DFT results

crystal	space group	method	result	lab value
Y3BO6 (yttrium oxyborate)	#36	DFT-r2SCAN	mean Bader charge (Y) 2.22 e; mean Bader charge (B) 2.40 e; mean Bader charge (O) -1.51 e	-
SrIn(BO3)2	#148	DFT-r2SCAN	net magnetic moment 0.10 μB per atom	-
potassium ytterbium magnesium phosphide (K2YbMgP2)	#115	r2SCAN+rVV10	hole mass (in the ab plane) 47 m_e	-
CuAsCl	#166	r2SCAN+rVV10	mean electron effective mass 0.24 electron masses	-
Ti-V-Al compound Ti2V2Al	#139	DFT-r2SCAN	net magnetic moment 0.00 μB per atom	-
rubidium aluminum chloride (RbAlCl4)	#62	r2SCAN+rVV10	mean electron effective mass 0.43 electron masses	-
MnSe2O5	#60	r2SCAN+U	shear modulus 27.4 GPa; Young's modulus 71.1 GPa; Poisson ratio 0.30; density 4.22 g/cm³; hydrostatic bulk modulus 58.1 GPa; universal anisotropy index 0.60	density 4.2 g/cm³ (ZnSe2O5 type, single crystal)
erbium rhenium boride (ErReB4)	#55	DFT-r2SCAN	electrons per atom (filled shells, Er 5d) 2.1; band centre from the Fermi level (filled shells, Er 5d) -4.46 eV; electrons per atom (filled shells, Re 5d) 5.7; band centre from the Fermi level (filled shells, Re 5d) -3.76 eV; electrons per atom (filled shells, B 2p) 2.5; band centre from the Fermi level (filled shells, B 2p) -5.17 eV	-
strontium bismuth antimonide (Sr8Bi2Sb3)	#65	r2SCAN+rVV10	states at the Fermi level per eV per atom of its element (Sr 4d) 0.25; states at the Fermi level per eV per atom of its element (Bi 6s) 0.016; states at the Fermi level per eV per atom of its element (Bi 6p) 0.070; states at the Fermi level per eV per atom of its element (Sb 5s) 0.031; states at the Fermi level per eV per atom of its element (Sb 5p) 0.052	-
MnTeCl6	#12	r2SCAN+U+rVV10 shifted to the HSE06 gap	refractive index at 589 nm (along b) 2.17; refractive index at 589 nm (at 5° from a) 2.19; refractive index at 589 nm (nearly perpendicular to the ab plane) 2.32	-
Sn5Po6	C2/m	r2SCAN+rVV10	states at Fermi level with spin-orbit coupling 0.43 per eV per atom	-
Tl2ZnSe4	I-4	r2SCAN+rVV10	volume 27.6 Å³ per atom	-